Relaxed structures from a DFT study of C on O's site next to interstitial H in Al2O3 (R-3c)

They can include metastable forms and reference structures, such as a clean host or a free molecule. Learned potentials proposed many of the starting structures, and made any amorphous part.

A periodic cell (Al76CHO113, charge -2, net moment 1 μB), relaxed in HSE06:
191
Lattice="4.7596 10.9917 -4.3321 7.1393 -9.6178 -4.3321 -11.8989 -1.374 -4.3321" pbc="T T T"
Al 0.026 -0.135 -11.075
Al -2.355 1.358 -10.59
Al 2.368 1.353 -10.602
O -1.024 -4.183 -9.767
O 1.745 -2.784 -9.777
O 4.065 -1.246 -9.75
O 4.031 1.269 -9.751
O -3.1 2.844 -9.755
O -3.164 -5.404 -9.749
O -3.131 -2.853 -9.742
O -3.303 0 -9.745
O 1.467 0.001 -9.738
O 6.221 0.01 -9.747
O -0.726 1.246 -9.726
O 1.648 2.842 -9.742
O -0.932 4.112 -9.743
O -3.106 5.376 -9.748
O -0.707 -1.298 -9.64
Al 0.071 -2.906 -9.145
Al -4.788 -5.518 -8.909
Al 0.053 -5.542 -8.902
Al -2.42 -1.37 -8.9
Al 7.139 -1.375 -8.906
Al 2.441 -1.335 -8.903
Al -0.002 2.748 -8.902
Al -4.755 2.751 -8.918
Al 4.751 2.771 -8.923
Al -2.385 6.865 -8.898
Al -4.758 -8.271 -8.408
Al -2.418 -4.199 -8.435
Al 2.43 -4.117 -8.375
Al -4.771 0.007 -8.427
Al -0.013 0.037 -8.409
Al 4.782 0.019 -8.426
Al 9.517 -0.004 -8.438
Al -2.385 4.122 -8.421
Al 2.38 4.126 -8.418
Al -4.76 8.233 -8.435
C 0.659 -4.128 -7.698
O 10.348 -1.373 -7.694
O -6.364 5.529 -7.688
O -6.368 8.203 -7.695
O -3.841 -9.639 -7.572
O -6.411 -8.368 -7.575
O -1.661 -8.387 -7.582
O -4.063 -6.78 -7.561
O 0.736 -6.835 -7.589
O -1.543 -5.616 -7.615
O -6.237 -5.509 -7.582
O 3.35 -5.528 -7.579
O -4.092 -4.241 -7.596
O 5.503 -4.236 -7.57
O -6.413 -2.636 -7.578
O -1.663 -2.585 -7.629
O 3.172 -2.577 -7.57
O 7.866 -2.632 -7.581
O -3.858 -1.362 -7.572
O 5.692 -1.363 -7.579
O 0.923 -1.328 -7.583
O -6.417 -0.116 -7.586
O -1.666 -0.087 -7.558
O 3.128 -0.086 -7.58
O 7.855 -0.1 -7.588
O -4.024 1.48 -7.589
O 0.732 1.5 -7.57
O 5.491 1.495 -7.581
O 10.248 1.47 -7.553
O -6.216 2.713 -7.617
O 3.3 2.749 -7.584
O 8.063 2.747 -7.581
O -1.454 2.751 -7.577
O -4.019 4.001 -7.604
O 0.728 4.007 -7.569
O 5.479 4.007 -7.589
O -1.641 5.601 -7.581
O 3.092 5.601 -7.561
O -3.818 6.861 -7.584
O 0.914 6.873 -7.58
O -1.644 8.129 -7.578
O -4.016 9.72 -7.586
Al 9.586 -2.679 -6.78
Al -4.851 5.517 -6.755
Al -7.154 -6.883 -6.737
Al -2.397 -6.912 -6.724
Al 2.363 -6.862 -6.743
Al -4.773 -2.746 -6.73
Al 4.783 -2.742 -6.732
Al -7.141 1.377 -6.743
Al -2.381 1.388 -6.729
Al 2.384 1.382 -6.732
Al 7.142 1.375 -6.743
Al 0.004 5.5 -6.731
Al 4.754 5.499 -6.729
Al -2.376 9.613 -6.741
Al 0.028 -2.754 -6.586
H -2.314 -4.147 -6.502
Al 2.38 -9.611 -6.261
Al -4.778 -5.508 -6.256
Al 4.756 -5.508 -6.26
Al -0.002 -5.421 -6.333
Al -7.146 -1.376 -6.258
Al 2.403 -1.374 -6.253
Al 7.15 -1.378 -6.264
Al -2.385 -1.35 -6.259
Al -4.751 2.747 -6.29
Al -9.525 2.768 -6.25
Al 0.005 2.752 -6.252
Al 4.764 2.75 -6.267
Al -2.394 6.851 -6.256
Al 2.394 6.883 -6.224
Al 7.126 6.875 -6.239
O -10.218 -1.461 -5.459
O -5.467 4.198 -5.501
O 6.23 5.454 -5.464
O 1.605 8.367 -5.454
O 4.023 -9.718 -5.412
O 1.651 -8.138 -5.412
O 6.413 -8.142 -5.405
O -0.932 -6.852 -5.42
O 3.842 -6.88 -5.411
O -3.156 -5.641 -5.369
O 1.657 -5.621 -5.409
O 6.396 -5.626 -5.41
O -5.493 -4.012 -5.414
O 4.027 -4.01 -5.419
O -8.047 -2.749 -5.416
O -3.321 -2.71 -5.392
O 6.206 -2.75 -5.416
O -5.498 -1.483 -5.414
O -0.741 -1.476 -5.398
O 4.043 -1.476 -5.403
O -7.868 0.104 -5.417
O -3.112 0.12 -5.408
O 1.655 0.116 -5.416
O 6.411 0.111 -5.414
O -10.445 1.374 -5.41
O -5.675 1.359 -5.436
O -0.915 1.376 -5.411
O 3.841 1.376 -5.416
O -7.864 2.613 -5.43
O -3.098 2.629 -5.421
O 1.655 2.638 -5.412
O 6.416 2.627 -5.423
O -0.723 4.232 -5.41
O 4.027 4.217 -5.42
O -3.284 5.49 -5.395
O 1.453 5.498 -5.407
O 4.035 6.742 -5.423
O -0.735 6.755 -5.413
O 6.424 8.363 -5.426
O 3.82 9.624 -5.423
O -0.714 -4.001 -5.282
O 1.479 -2.691 -5.335
Al 4.759 -8.249 -4.563
Al 2.374 -4.127 -4.573
Al -9.525 -0.011 -4.572
Al -4.762 0.005 -4.573
Al 0.002 0.005 -4.555
Al 4.762 0.002 -4.569
Al -2.372 4.117 -4.574
Al 2.385 4.124 -4.562
Al -2.397 -4.125 -4.539
Al 4.759 8.238 -4.369
Al 2.376 -6.868 -4.098
Al -4.764 -2.739 -4.081
Al 4.752 -2.749 -4.088
Al -7.149 1.351 -4.098
Al -2.38 1.375 -4.085
Al 2.38 1.372 -4.086
Al 0.009 5.5 -4.08
Al 4.767 5.492 -4.105
Al -0.005 -2.753 -4.008
O 3.113 -5.389 -3.256
O -6.215 -0.013 -3.255
O 3.305 -0.006 -3.256
O 0.729 1.262 -3.252
O 3.102 5.37 -3.253
O 0.936 -4.126 -3.229
O -1.667 -2.852 -3.221
O 3.119 -2.863 -3.242
O 0.721 -1.251 -3.234
O -4.033 -1.249 -3.25
O -1.461 0.006 -3.249
O -4.031 1.264 -3.248
O -1.633 2.848 -3.25
O 3.104 2.85 -3.248
O 0.919 4.113 -3.248
Al -2.379 -1.367 -2.39
Al 2.378 -1.384 -2.395
Al 0.006 2.739 -2.398
Al 0.001 -0.022 -1.898

A periodic cell (Al76CHO113, charge -1), relaxed in HSE06:
191
Lattice="4.7596 10.9917 -4.3321 7.1393 -9.6178 -4.3321 -11.8989 -1.374 -4.3321" pbc="T T T"
Al 0.004 -0.006 -11.084
Al 0.007 -2.758 -10.601
Al -2.374 1.374 -10.589
Al 2.381 1.374 -10.593
O -3.112 -5.386 -9.752
O -0.92 -4.129 -9.755
O -3.098 -2.869 -9.77
O 1.653 -2.861 -9.751
O -0.714 -1.275 -9.784
O -3.303 0 -9.764
O 1.467 -0.007 -9.758
O -0.713 1.263 -9.772
O 4.031 -1.259 -9.749
O 6.207 0.011 -9.735
O 4.026 1.265 -9.746
O -3.106 2.857 -9.747
O 1.652 2.857 -9.75
O -0.922 4.115 -9.745
O -3.111 5.377 -9.747
Al -4.762 -5.497 -8.905
Al 0 -5.495 -8.907
Al -2.365 -1.373 -8.942
Al 2.387 -1.379 -8.906
Al 7.139 -1.366 -8.908
Al -4.756 2.741 -8.892
Al -0.001 2.738 -8.903
Al 4.754 2.75 -8.897
Al -2.382 6.86 -8.905
Al -4.762 -8.245 -8.426
Al -2.385 -4.128 -8.432
Al 2.379 -4.121 -8.422
Al -4.746 -0.005 -8.407
Al 0.023 -0.003 -8.448
Al 4.763 0.005 -8.423
Al 9.521 0 -8.42
Al -2.376 4.103 -8.41
Al 2.378 4.122 -8.425
Al -4.757 8.24 -8.429
O -3.848 -1.435 -7.66
O -1.61 -0.134 -7.678
O -3.833 -9.621 -7.588
O -6.411 -8.354 -7.578
O -1.656 -8.354 -7.58
O -4.034 -6.764 -7.581
O 0.714 -6.746 -7.571
O -6.222 -5.503 -7.583
O -1.466 -5.495 -7.58
O 3.296 -5.474 -7.558
O -4.039 -4.248 -7.591
O 0.726 -4.231 -7.583
O 5.493 -4.224 -7.581
O -1.64 -2.654 -7.602
O -6.421 -2.646 -7.589
O 3.114 -2.634 -7.583
O 7.868 -2.636 -7.584
O 0.939 -1.377 -7.594
O 5.683 -1.373 -7.582
O 10.446 -1.38 -7.587
O -6.406 -0.118 -7.574
O 3.115 -0.11 -7.581
O 7.868 -0.112 -7.58
O -4.027 1.494 -7.586
O 0.75 1.486 -7.602
O 5.485 1.489 -7.574
O 10.25 1.486 -7.584
O -1.448 2.731 -7.58
O 8.061 2.749 -7.575
O -6.219 2.75 -7.582
O 3.305 2.751 -7.58
O -4.032 4.015 -7.586
O 0.732 4.013 -7.581
O 5.485 4.015 -7.571
O -6.408 5.605 -7.584
O -1.654 5.6 -7.577
O 3.108 5.61 -7.583
O -3.84 6.866 -7.583
O 0.922 6.864 -7.581
O -6.403 8.127 -7.592
O -1.659 8.121 -7.576
O -4.03 9.728 -7.584
Al -7.142 -6.872 -6.731
Al -2.385 -6.871 -6.737
Al 2.366 -6.849 -6.714
Al -4.771 -2.757 -6.739
Al 0.008 -2.742 -6.741
Al 4.761 -2.745 -6.738
Al 9.52 -2.749 -6.745
Al -2.341 1.299 -6.702
Al -7.136 1.378 -6.734
Al 2.383 1.374 -6.738
Al 7.138 1.375 -6.732
Al -4.755 5.489 -6.736
Al 0 5.499 -6.738
Al 4.758 5.501 -6.738
Al -2.378 9.618 -6.739
Al 2.38 -9.601 -6.26
Al -4.763 -5.503 -6.257
Al -0.009 -5.492 -6.258
Al 4.757 -5.496 -6.254
Al -7.157 -1.384 -6.259
Al -2.395 -1.408 -6.337
Al 2.382 -1.372 -6.258
Al 7.14 -1.373 -6.26
Al -9.524 2.747 -6.259
Al 4.763 2.75 -6.251
Al 0.012 2.76 -6.26
Al -2.379 6.875 -6.26
Al 2.379 6.875 -6.263
Al 7.139 6.865 -6.256
Al -4.734 2.736 -6.245
O 4.03 -9.73 -5.396
O 1.636 -8.126 -5.387
O 6.413 -8.124 -5.403
O -0.927 -6.869 -5.412
O 3.835 -6.852 -5.387
O -3.111 -5.619 -5.415
O 1.641 -5.603 -5.407
O 6.411 -5.604 -5.415
O -5.501 -4.036 -5.416
O -0.73 -4.014 -5.415
O 4.034 -4.007 -5.41
O -8.077 -2.76 -5.417
O -3.321 -2.803 -5.442
O 1.473 -2.756 -5.421
O 6.217 -2.748 -5.418
O -10.25 -1.489 -5.415
O -5.548 -1.54 -5.403
O -0.692 -1.503 -5.438
O 4.032 -1.486 -5.418
O -7.881 0.11 -5.419
C -3.108 0.071 -5.383
O 1.661 0.114 -5.415
O 6.405 0.112 -5.426
O -10.443 1.376 -5.414
O -5.729 1.403 -5.407
O -0.84 1.418 -5.41
O 3.843 1.375 -5.411
O -7.887 2.646 -5.41
O 1.671 2.646 -5.422
O 6.411 2.635 -5.411
O -3.108 2.723 -5.405
O -5.488 4.237 -5.414
O 4.033 4.237 -5.414
O -0.717 4.253 -5.414
O -3.302 5.516 -5.41
O 1.464 5.501 -5.415
O 6.217 5.494 -5.413
O -0.726 6.767 -5.417
O 4.032 6.758 -5.42
O 6.407 8.349 -5.419
O 1.658 8.35 -5.401
O 3.84 9.614 -5.405
H -2.56 -0.525 -4.666
Al 4.757 -8.239 -4.571
Al -2.386 -4.125 -4.58
Al 2.379 -4.122 -4.57
Al -9.523 -0.001 -4.576
Al -4.814 -0.012 -4.598
Al -0.012 0.016 -4.579
Al 4.766 -0.001 -4.572
Al -2.372 4.147 -4.569
Al 2.384 4.125 -4.574
Al 4.76 8.242 -4.577
Al 2.376 -6.873 -4.08
Al 4.757 -2.753 -4.093
Al -4.761 -2.747 -4.092
Al -0.002 -2.739 -4.103
Al -7.149 1.386 -4.09
Al -2.451 1.411 -4.097
Al 2.382 1.376 -4.093
Al 0.005 5.501 -4.095
Al 4.764 5.492 -4.092
O 0.919 -4.118 -3.251
O -1.658 -2.85 -3.255
O 0.734 -1.264 -3.253
O -6.235 0.003 -3.252
O 0.924 4.123 -3.251
O 3.109 5.385 -3.254
O 3.103 -5.383 -3.242
O 3.108 -2.863 -3.249
O -4.065 -1.297 -3.178
O -1.424 0.023 -3.19
O 3.302 -0.003 -3.25
O -4.063 1.302 -3.159
O 0.748 1.268 -3.238
O -1.658 2.874 -3.239
O 3.113 2.863 -3.249
Al -2.386 -1.365 -2.389
Al 2.373 -1.379 -2.411
Al -0.005 2.745 -2.412
Al -0.002 0.003 -1.925

A periodic cell (Al76CHO113, charge +1), relaxed in HSE06:
191
Lattice="4.7596 10.9917 -4.3321 7.1393 -9.6178 -4.3321 -11.8989 -1.374 -4.3321" pbc="T T T"
Al 0.026 0 -11.077
Al 0.025 -2.765 -10.612
Al -2.384 1.36 -10.562
Al 2.396 1.369 -10.595
O 1.659 -2.854 -9.761
O -0.672 -1.271 -9.761
O 4.048 -1.259 -9.771
O 1.469 0.003 -9.753
O 4.049 1.263 -9.761
O -3.116 -5.37 -9.75
O -0.936 -4.104 -9.74
O -3.138 -2.824 -9.696
O -3.322 -0.047 -9.664
O 6.228 0 -9.742
O -0.734 1.239 -9.724
O -3.114 2.845 -9.732
O 1.653 2.846 -9.75
O -0.929 4.091 -9.74
O -3.107 5.373 -9.746
Al -2.259 -1.379 -8.99
Al -4.775 -5.51 -8.917
Al -0.008 -5.49 -8.905
Al 2.39 -1.374 -8.925
Al 7.146 -1.372 -8.9
Al 0.003 2.733 -8.896
Al 4.76 2.748 -8.907
Al -4.765 2.758 -8.898
Al -2.372 6.867 -8.908
Al -4.756 -8.255 -8.419
Al -2.396 -4.129 -8.426
Al 2.367 -4.12 -8.427
Al -4.845 0.042 -8.411
Al 0.007 0.006 -8.412
Al 4.758 0 -8.436
Al 9.523 0.002 -8.403
Al -2.378 4.118 -8.416
Al 2.377 4.108 -8.426
Al -4.749 8.25 -8.435
O -6.489 -2.688 -7.654
O -6.527 -0.06 -7.68
O -1.606 8.174 -7.652
O -3.824 -9.621 -7.582
O -6.406 -8.368 -7.565
O -1.633 -8.361 -7.591
O -4.027 -6.775 -7.578
O 0.728 -6.748 -7.574
O -6.225 -5.516 -7.589
O -1.467 -5.492 -7.584
O 3.3 -5.488 -7.578
O -4.045 -4.27 -7.599
O 0.704 -4.219 -7.588
O 5.483 -4.225 -7.587
O -1.755 -2.597 -7.578
O 3.094 -2.635 -7.601
O 7.87 -2.628 -7.57
O 0.894 -1.379 -7.583
O 5.681 -1.368 -7.582
O 10.444 -1.37 -7.562
O -1.73 -0.155 -7.582
O 3.097 -0.118 -7.606
O 7.869 -0.111 -7.558
O -4.053 1.48 -7.556
O 0.721 1.481 -7.581
O 5.486 1.477 -7.575
O -1.461 2.74 -7.574
O 3.301 2.741 -7.592
O -6.222 2.76 -7.582
O -4.031 4.013 -7.578
O 0.726 4.006 -7.581
O 5.486 4.002 -7.578
O -6.403 5.611 -7.584
O -1.646 5.615 -7.581
O 3.108 5.596 -7.58
O -3.816 6.883 -7.592
O 0.93 6.871 -7.568
O -6.397 8.13 -7.592
O -4.011 9.732 -7.596
O 10.25 1.476 -7.54
O 8.067 2.734 -7.547
O -4.272 -1.269 -7.034
Al -4.924 -2.969 -6.76
Al 4.745 -2.745 -6.765
Al -7.177 1.409 -6.755
Al 2.376 1.367 -6.753
Al -2.353 9.624 -6.761
Al -7.151 -6.884 -6.735
Al -2.366 -6.883 -6.741
Al 2.38 -6.85 -6.719
Al 9.522 -2.752 -6.745
Al -0.033 -2.743 -6.731
Al -2.384 1.379 -6.719
Al 7.127 1.365 -6.729
Al -4.746 5.507 -6.743
Al 0.006 5.501 -6.738
Al 4.756 5.49 -6.738
Al -7.247 -1.411 -6.381
Al -4.752 -5.579 -6.251
Al -0.004 -5.496 -6.26
Al 4.759 -5.498 -6.256
Al 2.352 -1.383 -6.277
Al 7.127 -1.38 -6.255
Al 4.749 2.749 -6.264
Al -9.532 2.757 -6.26
Al 0.002 2.76 -6.252
Al -2.369 6.87 -6.263
Al 7.14 6.857 -6.26
Al 2.408 -9.62 -6.197
Al -2.418 -1.387 -6.169
Al -4.758 2.772 -6.246
Al 2.381 6.875 -6.245
H -5.761 -0.351 -5.901
C -5.247 -1.28 -5.728
O 4.004 -1.501 -5.459
O 3.812 1.366 -5.451
O 4.051 -9.723 -5.372
O 1.659 -8.134 -5.4
O 6.418 -8.131 -5.398
O -0.921 -6.874 -5.42
O 3.84 -6.864 -5.391
O -3.109 -5.632 -5.413
O 1.643 -5.613 -5.414
O 6.409 -5.614 -5.412
O -5.494 -4.072 -5.428
O -0.737 -4.013 -5.422
O 4.011 -4.02 -5.425
O -8.059 -2.76 -5.444
O -3.271 -2.808 -5.372
O 1.439 -2.753 -5.421
O 6.204 -2.761 -5.428
O -10.236 -1.488 -5.422
O -0.742 -1.49 -5.408
O -7.856 0.101 -5.444
O 1.638 0.108 -5.43
O 6.411 0.101 -5.381
O -10.438 1.377 -5.413
O -5.67 1.437 -5.378
O -0.894 1.388 -5.411
O -7.879 2.642 -5.42
O 1.65 2.642 -5.421
O 6.411 2.637 -5.419
O -3.099 2.655 -5.408
O -0.728 4.246 -5.415
O 4.028 4.232 -5.416
O -5.495 4.254 -5.413
O -3.301 5.504 -5.423
O 1.457 5.501 -5.409
O 6.214 5.494 -5.415
O -0.725 6.77 -5.418
O 4.032 6.757 -5.407
O 6.414 8.349 -5.423
O 1.664 8.359 -5.389
O 3.85 9.625 -5.399
O -3.021 0.166 -5.346
Al -2.368 -4.158 -4.552
Al 2.355 -4.132 -4.577
Al -9.504 0.002 -4.581
Al 0.004 -0.004 -4.569
Al 4.718 -0.018 -4.642
Al -2.381 4.141 -4.574
Al 2.375 4.126 -4.575
Al 4.768 8.245 -4.579
Al 4.77 -8.236 -4.548
Al -4.628 0.11 -4.445
Al 2.382 -6.88 -4.074
Al -0.007 -2.756 -4.087
Al 4.716 -2.796 -4.136
Al -4.673 -2.703 -4.097
Al -7.119 1.38 -4.098
Al -2.315 1.409 -4.069
Al 2.36 1.385 -4.111
Al -0.001 5.501 -4.09
Al 4.757 5.501 -4.096
O 0.913 -4.133 -3.252
O 3.086 -2.881 -3.264
O 0.718 -1.268 -3.253
O -6.173 0.003 -3.268
O 3.254 -0.025 -3.29
O 3.083 2.87 -3.257
O 3.101 -5.396 -3.242
O -1.638 -2.865 -3.224
O -3.98 -1.236 -3.189
O -1.434 0.012 -3.223
O -3.978 1.3 -3.197
O 0.731 1.267 -3.245
O -1.634 2.882 -3.237
O 0.918 4.134 -3.243
O 3.11 5.389 -3.247
Al -2.341 -1.371 -2.373
Al 2.347 -1.406 -2.422
Al 0.011 2.755 -2.398
Al 0.009 0.011 -1.918

A periodic cell (Al76CHO113, charge +2, net moment 1 μB), relaxed in HSE06:
191
Lattice="4.7596 10.9917 -4.3321 7.1393 -9.6178 -4.3321 -11.8989 -1.374 -4.3321" pbc="T T T"
Al -0.005 0.007 -11.071
Al -0.013 -2.732 -10.588
Al -2.39 1.371 -10.578
Al 2.366 1.373 -10.583
O 1.648 -2.835 -9.754
O 4.031 -1.252 -9.76
O 1.453 0.005 -9.751
O 6.215 0.008 -9.756
O 4.041 1.271 -9.779
O -3.12 5.371 -9.75
O -3.094 -5.39 -9.739
O -0.921 -4.12 -9.744
O -3.113 -2.86 -9.743
O -0.736 -1.257 -9.74
O -3.321 0.001 -9.719
O -0.74 1.258 -9.74
O -3.153 2.821 -9.688
O 1.646 2.859 -9.741
O -0.944 4.102 -9.742
Al -4.849 2.822 -8.993
Al -4.756 -5.496 -8.902
Al -0.005 -5.482 -8.897
Al -2.377 -1.384 -8.898
Al 2.381 -1.359 -8.91
Al 7.143 -1.376 -8.909
Al -0.005 2.734 -8.902
Al 4.753 2.751 -8.911
Al -2.389 6.862 -8.911
Al -4.796 -0.105 -8.525
Al -4.766 -8.242 -8.411
Al -2.38 -4.128 -8.423
Al 2.387 -4.1 -8.41
Al -0.003 -0.004 -8.424
Al 4.756 -0.004 -8.432
Al 9.524 -0.001 -8.409
Al -2.372 4.115 -8.426
Al 2.368 4.116 -8.419
Al -4.761 8.263 -8.438
O -6.456 -0.126 -7.66
O -3.839 -9.617 -7.582
O -6.425 -8.355 -7.564
O -1.692 -8.349 -7.576
O -4.038 -6.762 -7.572
O 0.767 -6.801 -7.647
O -6.218 -5.498 -7.578
O -1.444 -5.517 -7.593
O 3.306 -5.498 -7.593
O -4.026 -4.247 -7.579
O 0.73 -4.246 -7.577
O 5.493 -4.23 -7.582
O -6.412 -2.637 -7.581
O -1.651 -2.641 -7.577
O 3.112 -2.629 -7.587
O 7.873 -2.634 -7.577
O -3.857 -1.388 -7.572
O 0.922 -1.375 -7.585
O 5.684 -1.376 -7.593
O 10.445 -1.369 -7.571
O -1.661 -0.116 -7.566
O 3.107 -0.108 -7.594
O 7.868 -0.11 -7.585
O 0.718 1.483 -7.579
O 5.483 1.49 -7.594
O 10.238 1.489 -7.567
O -1.485 2.724 -7.568
O 3.299 2.747 -7.593
O -6.21 2.802 -7.645
O 8.055 2.75 -7.578
O -4.04 4.025 -7.595
O 0.713 4.002 -7.581
O 5.488 4.009 -7.585
O -6.409 5.629 -7.589
O -1.659 5.604 -7.58
O 3.106 5.602 -7.588
O 0.928 6.847 -7.574
O -3.832 6.896 -7.596
O -6.408 8.147 -7.585
O -1.647 8.129 -7.581
O -4.013 9.755 -7.61
O -4.155 1.283 -7.323
Al -7.186 1.422 -6.868
Al 2.375 1.371 -6.752
Al 7.131 1.373 -6.784
Al 4.753 5.506 -6.764
Al -4.77 5.595 -6.75
Al -2.373 9.619 -6.752
Al -7.147 -6.861 -6.745
Al -2.4 -6.857 -6.72
Al 2.392 -6.871 -6.744
Al -4.759 -2.779 -6.736
Al 0.011 -2.752 -6.739
Al 4.761 -2.747 -6.743
Al 9.521 -2.741 -6.734
Al -0.005 5.488 -6.732
Al -2.29 1.345 -6.65
Al -4.769 -5.514 -6.255
Al -7.148 -1.399 -6.271
Al -2.358 -1.416 -6.253
Al 2.374 -1.377 -6.267
Al 7.14 -1.39 -6.269
Al -9.519 2.759 -6.266
Al 0.016 2.76 -6.254
Al 4.743 2.751 -6.272
Al -2.367 6.878 -6.257
Al 2.375 6.869 -6.254
Al 7.138 6.898 -6.285
Al 2.396 -9.614 -6.191
Al -0.003 -5.488 -6.249
Al 4.769 -5.495 -6.246
C -5.039 1.126 -6.179
Al -4.679 3.012 -6.234
H -5.278 0.078 -6.148
O 6.192 5.545 -5.455
O 4.041 -9.726 -5.402
O 1.65 -8.131 -5.424
O 6.422 -8.123 -5.4
O -0.917 -6.873 -5.434
O 3.838 -6.877 -5.421
O -3.112 -5.615 -5.413
O 1.651 -5.618 -5.432
O 6.42 -5.609 -5.406
O -5.492 -4.033 -5.412
O -0.731 -4.014 -5.42
O 4.032 -4.015 -5.419
O -3.303 -2.766 -5.407
O 1.46 -2.753 -5.427
O 6.217 -2.751 -5.415
O -8.06 -2.746 -5.421
O -10.231 -1.47 -5.424
O -5.478 -1.523 -5.388
O -0.715 -1.496 -5.413
O 4.023 -1.496 -5.424
O 1.651 0.109 -5.419
O 6.387 0.096 -5.45
O -7.756 0.167 -5.43
O -10.413 1.381 -5.418
O -0.895 1.382 -5.387
O 3.826 1.373 -5.433
O -7.769 2.604 -5.442
O 1.653 2.637 -5.423
O 6.412 2.637 -5.403
O -3.067 2.665 -5.419
O -0.719 4.239 -5.411
O 4.027 4.242 -5.425
O -5.507 4.303 -5.401
O -3.309 5.502 -5.427
O 1.459 5.497 -5.413
O -0.724 6.76 -5.416
O 4.023 6.773 -5.416
O 1.662 8.354 -5.402
O 6.411 8.372 -5.424
O 3.845 9.628 -5.404
O -3.012 0.061 -5.337
Al 4.768 -8.239 -4.561
Al -2.371 -4.134 -4.568
Al 2.379 -4.123 -4.59
Al -9.526 0.002 -4.58
Al 0.014 -0.017 -4.56
Al 4.72 -0.02 -4.603
Al -2.354 4.15 -4.556
Al 2.371 4.126 -4.589
Al 4.765 8.262 -4.575
Al -4.603 -0.148 -4.425
Al 2.379 -6.866 -4.096
Al -4.76 -2.815 -4.082
Al 4.762 -2.756 -4.095
Al 0.002 -2.749 -4.095
Al 2.362 1.369 -4.111
Al 0.01 5.502 -4.086
Al 4.726 5.546 -4.117
Al -7.24 1.371 -4.011
Al -2.332 1.386 -4.04
O 3.106 -5.388 -3.252
O 0.923 -4.119 -3.27
O 3.11 -2.858 -3.256
O 0.731 -1.262 -3.25
O -6.175 0.031 -3.316
O -4.012 1.243 -3.264
O 3.086 2.868 -3.275
O -1.646 -2.867 -3.246
O -4.015 -1.324 -3.193
O -1.441 -0.001 -3.22
O 3.295 0.005 -3.249
O 0.732 1.266 -3.244
O -1.638 2.871 -3.233
O 0.927 4.128 -3.245
O 3.112 5.385 -3.239
Al -2.345 -1.392 -2.377
Al 2.375 -1.374 -2.419
Al 0.015 2.756 -2.397
Al 0.007 0.011 -1.918
